{"formula": "α-quartz SiO2(10-10) with 7.6 vicinal OH/nm²", "case": "intact adsorbed AlMe3, coverage = 0.76/nm2", "xc": "r2SCAN on r2SCAN+rVV10 geometries", "change in vacuum level on adsorption (after minus before) [eV]": 0.21}
{"formula": "clean (1-102) face of Al2O3 in the alpha phase", "case": "intact adsorbed acetylacetone (enol), coverage = 0.82/nm2", "xc": "r2SCAN on r2SCAN+rVV10 geometries", "remark": "at best metastable, as a reacted form is lower", "change in vacuum level on adsorption (after minus before) [eV]": -1.28}
{"formula": "Si(100)-(2×1), with one F on each dimer atom", "case": "reacted Zr(NMe2)4 (split into C4H12F2N2Zr (with F2 from the slab, with no bond to the surface) and 2 × C2H6N (on Si)), coverage 0.85 per nm²", "xc": "r2SCAN on r2SCAN+rVV10 geometries", "remark": "other products may be lower", "change in vacuum level on adsorption (after minus before) [eV]": -1.06}
{"formula": "aminated monoclinic HfO2(001), with 3.8 bridging NH2 and 3.8 bridging OH per nm²", "case": "reacted Hf(NMe2)4 (turned into C8H25HfN4 (with H from the slab, on N and O)), coverage 0.95 per nm²", "xc": "r2SCAN on r2SCAN+rVV10 geometries", "remark": "the surface is metastable, as it has a lower form; other products may be lower", "change in vacuum level on adsorption (after minus before) [eV]": -0.05}
{"formula": "hydroxylated hexagonal La2O3(0001) surface at a coverage of 10.0 OH nm⁻²", "case": "adsorbed product of the step O-H* + AlMe2(OiPr) → O-AlMe(OiPr)* + CH4, coverage = 0.83/nm2", "xc": "r2SCAN on r2SCAN+rVV10 geometries", "remark": "one of several forms of this termination; the surface is metastable, as it has a lower form; the product may have lower forms", "change in vacuum level on adsorption (after minus before) [eV]": 0.39}
{"formula": "pristine GaAs (110) facet", "case": "adsorbed product of the step NH3 → NH2* + H* (NH3 dissociates at a bond to H), coverage = 0.74/nm2", "xc": "r2SCAN on r2SCAN+rVV10 geometries", "remark": "the product may have lower forms", "change in vacuum level on adsorption (after minus before) [eV]": 0.04}
{"formula": "(0001) face of wurtzite-structure ZnO after hydroxylation, carrying 5.6 OH bridges per nm²", "case": "adsorbed product of the step O-H* + Sn(iPr)(NMe2)3 → O-Sn(iPr)(NMe2)2* + HNMe2, coverage = 0.92/nm2", "xc": "r2SCAN on r2SCAN+rVV10 geometries", "remark": "the slab has an unscreened polarization field; the product may have lower forms", "change in vacuum level on adsorption (after minus before) [eV]": 0.40}
{"formula": "OH-terminated m-ZrO2(-111) (4.5 bridging OH nm⁻²)", "case": "adsorbed product of the step O-H* + TaCl5 → O-TaCl4* + HCl, coverage = 0.75/nm2", "xc": "r2SCAN on r2SCAN+rVV10 geometries", "remark": "the product may have lower forms", "change in vacuum level on adsorption (after minus before) [eV]": 1.08}